* bare W(110), reaction [CHO2]* + HfCp(NMe2)3 → NMe2* + [CHO2]Hf(C5H5)(NMe2)2* (HfCp(NMe2)3 = (cyclopentadienyl)tris(dimethylamido)hafnium) at a full inhibitor layer of HCOOH (bound by HCOOH → CHO2* + ½ H2; 7.4 per nm²), less one molecule per cell,, 1.48 nm² cell: r²SCAN+rVV10 (remark: an unconfirmed saddle) transition-state Hf–O distance (reacting atoms) 2.15 Å, transition-state Hf–N distance (reacting atoms) 2.69 Å, transition-state N–W distance (reacting atoms) 2.84 Å
* phosphosilicate glass with one P to eight Si (modelled as Si32P4O74), one Cl2 molecule, at one cell's bottleneck, in a ring of 9 Si, 1 P and 10 O atoms, centred 1.9 Å from the nearest atom of the undisturbed glass, closest contact Cl to O 2.76 Å, at the transition state: r²SCAN+rVV10 (remark: the glass is a bond-switching model) ω_harm of the guest (highest mode, fixed host) 530 cm-1, 2nd highest harmonic frequency of the guest (host atoms fixed) 240 cm-1, 3rd highest harmonic vibrational wavenumber of the guest in the rigid glass 220 cm-1, ω_harm of the guest (4th highest mode, fixed host) 170 cm-1, ω_harm of the guest (5th highest mode, fixed host) 140 cm-1
* the gas-phase abstraction SiH3N(CH3)2 + CH3 → SiH2N(CH3)2 + CH4: CCSD(T)//ωB97X-D3(BJ) (remark: the same calculation in ωB97M-V missed its lab check on activation energies) ΔH‡(298 K) relative to separated reactants on the doublet surface 34.8 kJ/mol
* gas-phase ligand exchange between TaCl5 and Al(CH3)3 to form Ta(CH3)Cl4 and Al(CH3)2Cl: collision theory for hard spheres 5 Å across (remark: not checked against measurements; no saddle was found, and the real rate may be far lower) log10 of the upper-bound bimolecular rate constant in cm³/(molecule·s) at 100 °C (high-pressure limit) -9.5, log10 of the upper-bound bimolecular rate constant in cm³/(molecule·s) at 200 °C (high-pressure limit) -9.5, log10 of the upper-bound bimolecular rate constant in cm³/(molecule·s) at 300 °C (high-pressure limit) -9.5, log10 of the upper-bound bimolecular rate constant in cm³/(molecule·s) at 400 °C (high-pressure limit) -9.4
* metal-ferroelectric-metal stack of (001)-oriented P4mm PbTiO3 and Pt(001) electrodes at zero bias, 17 cation planes thick, ending in PbO, fcc Pt strained to fit the film, abrupt single-domain model, with Sr in place of all the outermost cations at its top interface, polarized away from the top interface: PBEsol on r²SCAN+rVV10 geometries (remark: not checked against measurements) out-of-plane electric field in the film (negative when opposite to the polarization) -1.8 MV/cm
* a free-standing (100) film of 8 cation layers cut from polar orthorhombic (Pca21) ZrO2, polar axis c, with 2 H2O taken up on each face per 26 Å² cell: HSE06 on r²SCAN+rVV10 geometries (remark: not checked against measurements; sensitive to the arrangement of H; the k-mesh can miss a band edge) electron affinity measured from the bulk EC to the mean of the two surface vacuum levels 1.53 eV
* a-In–Ga–Zn–O with cation ratio In:Ga:Zn = 1:4:1, Ga atom (bonded to 4 O; 3.35 Å from the defect) at an O vacancy holding two H (charge +2; as one H on metal and a hydroxyl; the missing O was bonded to 1 In and 2 Ga; nearest metals Ga at 1.6 Å, Ga at 2.0 Å, In at 2.6 Å, Ga at 3.2 Å and Ga at 3.3 Å): HSE06 on r²SCAN geometries (remark: such values missed their lab check; a learned potential made the glass) gallium-71 quadrupolar coupling C_Q -7.6 MHz
* melt-quenched amorphous InGaZnO4 (quench rate 3 K/ps), O atom (bonded to 1 In, 1 Ga and 1 Zn at 1.80 to 2.06 Å), quenched sample no. 5, free of defects: r²SCAN with semicore states (remark: such values missed their lab check; a learned potential made the glass) ¹⁷O quadrupolar coupling constant C_Q 4.54 MHz
* gas-phase dissociative electron attachment e⁻ + GaCl2(Me-amd) → GaCl(Me-amd)⁻ + Cl, Me-amd: N,N'-dimethylacetamidinato: PBE0-D3(BJ)//ωB97X-D3(BJ) (remark: not checked against measurements) thermodynamic energy threshold E_thr at 0 K 2.75 eV
* clean (110) surface of RuAl, C atom (in C2H6N; bonded to 3 H and N) of reacted Sn(NMe2)4 (split into C6H18N3Sn (on Al and Ru) and C2H6N (on Al and Ru)), adsorbate coverage of 1.00 per nm²: r²SCAN on r²SCAN+rVV10 geometries (remark: other products may be lower) Bader charge on C in the ground state 0.33 e, Bader charge on C in the core-hole state, including the charge of the hole -0.77 e, change in adsorbate Bader electron population from the ground state to the core-hole state (overestimates electron transfer) 0.58
* methylated a-SiO2 (SiOCH model) with 2.8 Si-CH3 and 1.4 OH per nm², reaction O-H* + acetone → O-(acetone·H)*, 1.45 nm² of surface per supercell: HSE06-D3(BJ)//r²SCAN+rVV10 (remark: not checked against measurements; one patch of a glass that a learned potential made; the slab may have a lower form) reaction energy from the separated reactants to the adsorbed products -0.49 eV
* LaCl3 in its bulk form in P63/m, etch reaction LaCl3(s) + CH3COOH(g) → LaCl2(CH3COO)(g) + HCl(g): ωB97M-V//r²SCAN+rVV10 (remark: only r2SCAN+rVV10 has a lab check's verdict) net reaction energy per atom removed 3.45 eV
* alpha-Al2O3 in R-3c, Cd on Al's site, net spin 1 μB at charge 0 and 0 μB at charge -1: DD-r²SCAN (remark: such values missed their lab check) emission bandwidth at 0 K for electron capture by a center of charge 0 0.76 eV, PL FWHM (0 K, hole capture, initial charge -1) 0.55 eV
* a Si dangling bond (backed by two Ge and one Si) with B in place of the Si near the interface of HfO2/SiO2 on Si0.75Ge0.25(001) strained to Si, 0.6 Å into the Si0.75Ge0.25 from interface 4, the lower (001) face of Si0.75Ge0.25 against SiO2: DFT-HSE06 (remark: one site in one model; this method missed its lab check) E(0/-1) − EV, with EV of Si0.75Ge0.25 0.63 eV
* gaseous SnHBr3⁺, doublet, cation of: tribromohydridotin: ωB97X-D3(BJ) maximum bond angle θ(Br-Sn-H) 124 deg
* Br substitutional at the Te site of freestanding single-layer GaTe: DFT-HSE06 (remark: such values missed their lab check) (1+/0) donor level above the valence band 1.48 eV, (1+/0) donor level below the conduction band 0.69 eV, absolute (+1/0) transition level (vacuum level = 0) -4.25 eV, (0/1-) acceptor level above the valence band 1.76 eV, (0/1-) acceptor level below the conduction band 0.42 eV, absolute (0/-1) transition level (vacuum level = 0) -3.97 eV
* m-HfO2 (space group P21/c) with substitutional Sc at 6.25% of cation sites and F at 3.12% of anion sites, cell and ions relaxed to zero stress, single Hf30Sc2O62F2 SQS cell: r²SCAN+rVV10 monoclinic angle β 99.3 deg, volume per cation site 34.28 Å³
* CH3CCH on Rh(111): r²SCAN+rVV10//rev-vdW-DF2 (remark: the same calculation in rev-vdW-DF2 missed its lab check; the slab's lower magnetic state isn't used) chemisorption or physisorption energy (negative if bound) -3.13 eV, formation energy relative to CH4(g) and H2(g) 2.18 eV
* interstitial S inside the layer of free-standing monolayer GaS: r²SCAN+rVV10 (remark: not checked against measurements) binding energy of the free neutral atom to the sheet (positive if bound) 2.79 eV
* scission of surface-bound Mo(CO)2 into surface-bound Mo(CO) and CO on Mo(110): RPBE//rev-vdW-DF2 (remark: this method puts whole depositions too far uphill) ΔEr (each adsorbed species calculated separately) 0.39 eV
* wz-Al0.75Sc0.25N with Hf and compensating vacancies on 12.5% and 4.17% of the cation lattice sites, respectively, fully relaxed, single Al28Sc12Hf6N48 SQS, single domain: DFT-r2SCAN (remark: not checked against measurements) piezoelectric modulus e33 3.02 C/m², piezoelectric modulus e31 -0.62 C/m², piezoelectric modulus e15 -0.15 C/m², e31,eff of a substrate-clamped thin film -2.53 C/m²
* zinc-blende boron phosphide, substitutional oxygen impurity at the phosphorus site, q = -1, O relaxed off-site, no electron–phonon scattering, defect density 1e20 cm⁻³: r²SCAN + T-matrix and Boltzmann transport (remark: this method missed its lab check on dopants that give free carriers) mean defect-induced phonon scattering rate at 1.5 THz 0.18 ns⁻¹, mean defect-induced phonon scattering rate at 2 THz 0.62 ns⁻¹, mean defect-induced phonon scattering rate at 3 THz 3.9 ns⁻¹, mean defect-induced phonon scattering rate at 4 THz 19 ns⁻¹, mean defect-induced phonon scattering rate at 6 THz 190 ns⁻¹, mean defect-induced phonon scattering rate at 8 THz 120 ns⁻¹
* cyclic fragment cyclo[CCH2CHCHCHCH2CH2CH] on the Si-terminated IrSi(011) slab (cell axes b < a < c): RPBE//rev-vdW-DF2 (remark: the same calculation in rev-vdW-DF2 missed its lab check) formation energy relative to CH4(g) and H2(g) 10.08 eV
* one Pd atom on free-standing monolayer graphene with a single C vacancy at 6% biaxial stretching: r²SCAN+rVV10 (remark: not checked against measurements; leaving the opening costs more) trans-sheet penetration energy barrier measured from the as-landed position 1.17 eV
* Ga-Zn-O in the amorphous phase (Ga:Zn at. ratio 1:2), H atom (neighbours Ga at 1.69 Å (which has 3 O), Zn at 1.71 Å (3 O); nearest O at 2.73 and 2.81 Å) at an O vacancy holding one H (charge 0; as H on metal; the missing O was bonded to 2 Ga and 1 Zn; nearest metals Zn at 1.6 Å, Ga at 1.8 Å, Zn at 3.0 Å, Ga at 3.0 Å and Zn at 3.4 Å): LAK on r²SCAN geometries (remark: not checked against measurements; a learned potential made the glass; this form is never the stable one in HSE06) ¹H Fermi contact hyperfine coupling 1.8 MHz, smallest-magnitude principal value of the ¹H hyperfine tensor 0.9 MHz, intermediate-magnitude principal value of the ¹H hyperfine tensor 1.4 MHz, principal value of A(¹H) with the largest magnitude 3.2 MHz
* a-Si3N4 surface bearing 4.3 NH2 groups and 4.3 NH groups per nm², reaction Ru(tmm)(CO)3 → Ru(tmm)(CO)2* + CO (Ru(tmm)(CO)3 = tricarbonyl(trimethylenemethane)ruthenium) at a full inhibitor layer of benzenethiol (bound by PhSH + NH2* → C6H5S* + NH3; 3.4 per nm²), less one molecule per cell,, 1.16 nm² periodic slab, gas held at 10 Pa: transition-state theory on ωB97M-V//r²SCAN+rVV10 (remark: not checked against measurements; an unconfirmed saddle; its edge-sharing tetrahedra may be unusually reactive; one patch of a glass that a learned potential made; the slab has a lower form; with estimated vibrations) log k (base 10, k in s⁻¹) for the surface reaction from the adsorbed state at 250 °C -8.5
* Si(111) with a monolayer of hydrogen (one H bound to each top Si), reaction Si-H* + AlCl3 → Si-AlCl2* + HCl (ligand exchange on a hydrogen-ended surface), simulation box cross-sectional area: 1.15 nm2: rev-vdW-DF2//r²SCAN+rVV10 (remark: not checked against measurements) E_act (adsorbed reactants → TS) 1.46 eV, ΔE‡ relative to separated reactants 0.81 eV, ΔE‡_rev (adsorbed products → TS) 0.44 eV, effective barrier with desorption included (largest climb from any state to a later one along the reaction path) 1.49 eV
* β-gallium oxide in C2/m, substitutional lithium impurity at the gallium site, Ga site with O coordination number 4 and average bond distance 1.84 Å, supercell moment 1 μB for charge -1, 0 μB for charge -2, metastable atomic arrangement for charge -2: r²SCAN + one-dimensional multiphonon theory with HSE06 coupling (remark: the host also self-traps holes; from an extrapolated curve; other routes probably dominate; such values missed their lab check badly, and real capture can be far faster) direct non-radiative multiphonon capture cross-section for holes at 300 K, defect initially in charge state -2 5.8e-15 cm²
* clean Cu(111) single-crystal surface, ordered monolayer of the phosphonic acid C12H27O3P (R-PO(OH)2 → RPO3* + H2, R = dodecyl), molecules packed at 5.21 per nm², 2 to a cell: rev-vdW-DF2 (remark: this kind of calculation missed its lab check; such tilts were far too large; includes a rearrangement of the surface; without spin, though the layer may be magnetic) average tilt of the tails away from the perpendicular to the surface 24.5 deg
* Hf0.5Zr0.5O2:Sc (Pca2₁, 6.25% cation-site substitution, 1.56% of O sites vacant for charge balance), (111) film, in-plane biaxial strain 0%, a single quasi-random Hf15Zr15Sc2O63 configuration, best (lowest) unconstrained path found for reversing P in 32 f.u.: HSE06 on r²SCAN+rVV10 geometries calculated band-gap energy (at the transition state) 5.47 eV
* thermally activated (plasma-free) ALD of TaSi2 on TaSi2(10-12) with Si termination, half-cycles in the order TaF5, Si2H6, doses: 10 Pa for 2 s then 100 Pa for 10 s, with 5 s purges: a mean-field microkinetic model on r²SCAN+rVV10//rev-vdW-DF2 (worse than guessing on published processes) (remark: this model missed its lab check; some by-products' volatility is assumed; saturation is unsure, as dense layers rebuild the surface; self-limited growth; the amount may depend on the film's assumed reach) net growth per cycle of silicon at a deposition temperature of 300 °C 28 atoms/nm², net growth per cycle of tantalum at a deposition temperature of 300 °C 14 atoms/nm², net growth per cycle of silicon at a deposition temperature of 400 °C 26 atoms/nm², net growth per cycle of tantalum at a deposition temperature of 400 °C 13 atoms/nm²
* uncovered (111) face of iridium, C atom (in C3H9AlN; bonded to 3 H and N; one of 3 alike) of reacted AlH3(NMe3) (split into C3H9AlN (on Ir) and 3 × H (on Ir)), adsorbate coverage of 0.98 per nm²: r²SCAN ΔSCF on r²SCAN+rVV10 geometries (remark: not checked against measurements; other products may be lower) initial-state part of the C 1s shift (relative to C bonded to 3 H and N in gaseous AlH3(NMe3), after adding the adsorbate-free surface's work function) 2.72 eV